First-principles data

We ran HSE06 on ZnZrIrNi (space group F-43m) (using the MgZrIrNi cell parameters) (remark: doubtful) and found that its magnetic moment is 0.2 μ_B/atom.

When Y3LuO8 (space group Cm) is calculated with MACE-MPA-0 (machine-learned potential), the V/N is 13 Å^3/atom.

We ran r²SCAN on Cu2HgSnS2Te2 (space group C2) and found that its DOS near EF (about ±0.4 eV) is 0.114 states/eV per atom and its maximum zone-centre phonon frequency ω_max of the modelled cell is 306.4 1/cm.

We ran r²SCAN on Bi4As2Se3O (space group Cm) and found that its hole effective mass (harmonic mean over directions) is 0.284 m_e.

When CuAlF6 (space group R-3) is calculated with HSE06, the lowest optical-branch frequency at the BZ center (negative for an imaginary mode) is 132.8 1/cm.

We ran HSE06 on RbLi2YCl6 (space group R-3) (remark: without LO-TO splitting) and found that its highest optical phonon frequency at Γ is 314 1/cm.

When MgHg2Zn3S6 (space group P3m1) is calculated with PET-MAD-S 1.6 (machine-learned potential) (remark: without LO-TO splitting), the highest optical phonon frequency at Γ is 388 1/cm.

We ran GGA-PBEsol on CoPt7 (space group I4/mmm) and found that its calculated VBM–CBM gap is 0.0 eV.

We ran HSE12s on Y3CuSnS7 (space group P63) (+3% biaxial strain in the (0001) plane) and found that its calculated minimum direct band gap is 2.971 eV.

When Mn2C (space group I4/mcm) is calculated with GGA-PBEsol, the magnetic moment is 0.2 μ_B/atom.

We ran GGA-PBEsol on HfIn2 (space group P4/mmm) and found that its lowest optical-branch frequency at the BZ center (negative for an imaginary mode) is 62.45 1/cm, its ρph(300 K) along c is 29.19 uOhm cm, its electron-phonon coupling strength λ is 0.381 and its mean free path of electrons at 300 K is 7.015 nm.

We ran MACE-MPA-0 (machine-learned potential) on CrRu3 (space group Pm-3m) (remark: without LO-TO splitting) and found that its highest optical phonon frequency at Γ is 166 1/cm.

We ran HSE06 on Mg2Cu2Al (space group Immm) and found that its calculated VBM–CBM gap is 0.0 eV.

When Ca4N2ClI (space group P-6m2) (-2% uniaxial strain along [11-20]) is calculated with GGA-PBEsol, the V/N is 20 Å^3/atom.

We ran rev-vdW-DF2 on Ta3Mn3Ir3Al2Tl (space group Imm2) (remark: doubtful: it includes the strain energy of another functional's geometry) and found that its TaMnIrAl–TaMnIrTl mixing energy (F-43m endmembers as reference) is 6.500 meV/atom.

When Mg4ZnO5 (space group I4/mmm) is calculated with PET-OMat-S (machine-learned potential), the arithmetic mean of the Voigt and Reuss shear moduli is 103.6 GPa, the VRH-averaged elastic modulus E is 254.1 GPa, the elastic constant C11 is 307.4 GPa, the elastic constant C12 is 51.94 GPa, the elastic constant C13 is 104.2 GPa and the elastic constant C33 is 260.1 GPa.